Simulation summary

Task: estimate the r2SCAN+rVV10 result for Sn-substituted perovskite SrHfO₃ (6 Sn on Hf sites per 8 formula units) (one quasi-random cell, stress-free, space group P-1) (remark: not checked against measurements).
Answer: largest displacement of O from its ideal site 0.40 Å

Task: estimate the r2SCAN+rVV10 result for Zr-substituted perovskite PbTiO₃ (4 Zr on Ti sites per 8 formula units) (one quasi-random cell, stress-free, space group Cc) (remark: not checked against measurements).
Answer: largest displacement of O from its ideal site 0.34 Å